Q: What does LC-ωPBE-D3(BJ)/SMD//B3LYP-D4 give for the aqueous reaction H2O + Si(OH)(OSiH3)2(NHSiH3) → SiH3(NH2) + Si(OH)2(OSiH3)2 (undissociated molecules at 1 mol/L in pure water, no explicit solvent) (remark: checked against only a few measurements)?
A: The G(products) − G(reactants) at 25 °C is -30.1 kJ mol⁻¹.

Task: estimate the rev-vdW-DF2 result for the band of the bend of OH bonded to Si (mixed with the Si-O stretch of OH bonded to Si; 3 modes per cell) at the reacting site after the step O-H* + O-HfCl3* → (O)2HfCl2* + HCl (earlier: HfCl4 binds at O-H and loses Cl as HCl) on amorphous SiO2 with 4.1 OH per nm² (1.5 nm² cell) (remark: not checked against measurements; one small patch, and a learned potential made the glass; the product may have lower forms; less sure, as it couples to atoms that were held).
Answer: infrared intensity per cell for polarization perpendicular to the surface 91 km/mol